Crystal; System; Method; Remark; lg(kf/s⁻¹), ZPE-corrected, at 125 °C; lg(kf/s⁻¹), ZPE-corrected, at 400 °C; log10(k_reverse [s⁻¹]) at 125 °C, incl. ZPE; log10(k_reverse [s⁻¹]) at 400 °C, incl. ZPE
V_O near the a-HfO2/a-Al2O3 interface; 0.1 Å into the amorphous Al2O3 from interface 1, total charge +2, reaction: H in the O vacancy + H on a nearby anion → the vacancy + H2; HISS + transition-state theory with a kT/h prefactor; "one path at one site in one model; not checked against measurements"; 3.9; 7.8; -1.3; 4.7